YNbAsO in P4/nmm | DFT (r2SCAN) | partial DOS of Y 4d states at EF per eV and Y atom 0.060 | partial DOS of Nb 4d states at EF per eV and Nb atom 1.14 | partial DOS of As 4s states at EF per eV and As atom 0.021 | partial DOS of As 4p states at EF per eV and As atom 0.30 | partial DOS of O 2p states at EF per eV and O atom 0.042
Mg5Ti in Pmma | DFT (r2SCAN) | ⟨V_Bader⟩(Mg) 18.7 Å^3 | ⟨V_Bader⟩(Ti) 34.3 Å^3